strontium tantalum oxynitride [#19], F_O | derived from HSE06+D3, and from a hydrogen-like model (on r2SCAN's band mass), and from the study of a defect (r2SCAN, against HSE06's band edges) | ionised-donor formation energy ΔE_f at the CB minimum 0.70 eV